DFT results

Crystal & Symmetry & Case & Method & Remark & Result \\
\hline
monoclinic ZrO2 & - & interstitial chromium (Cr_i) diffusion, path: the lowest for long-range travel along one line, charge +3 & r2SCAN meta-GGA & a rival form or path lies close; the supercell may bias an open shell's anisotropy; a doubtful electronic state; it may have changed its form; not checked against measurements & activation energy for migration under hydrostatic strain, volume change -1.5% 2.365 eV; diffusion barrier at -2% equibiaxial strain in the (001) plane 2.501 eV \\
Ta & Im-3m, cubic & interstitial fluorine (F_i) diffusion, path: the lowest for long-range travel & DFT (PBEsol) & this method missed its lab check & activation energy for migration under hydrostatic strain, volume change -1.5% 0.467 eV; activation energy for migration under hydrostatic strain, volume change +1.5% 0.409 eV; diffusion barrier with -2% equibiaxial strain applied in the (110) plane (most favourable orientation) 0.491 eV; diffusion barrier with +2% equibiaxial strain applied in the (110) plane (most favourable orientation) 0.437 eV; activation energy for migration in the most favorable orientation, uniaxially stressed along [100] to -1% strain 0.454 eV; activation energy for migration in the most favorable orientation, uniaxially stressed along [100] to +1% strain 0.484 eV \\